Simulation summary

crystal	symmetry	system	method	remark	specific surface energy [J m-2]
SnTi3	I4/mmm, no. 139	(1 0 0) slab, 4.0 Å thick layer	LDA	doubtful: it includes the strain energy of another functional's geometry	1.88
AuCu8Ni2	C2/m, no. 12	(0 0 1) slab, 11.0 Å thick layer	r2SCAN+rVV10	doubtful: it includes the strain energy of another functional's geometry	2.55
Zr6NO2	Pnnm	(001) surface, 14.6 Å film	r2SCAN	-	1.83
NbRu6Ti5	Immm, no. 71	(0 0 1) slab, 13.0 Å thick layer	r2SCAN	-	2.68